Computed values

Zr2SSe2Te in Cm (-1% uniaxial strain along [010]) was studied in r²SCAN+D3(BJ) (remark: without LO-TO splitting), where its top zone-centre optical mode equals 303 cm^-1.
Within DFT-r2SCAN, FeCuN in P4/nmm is found to have a lowest zone-centre optic mode frequency (negative when imaginary) of 82.93 cm^-1.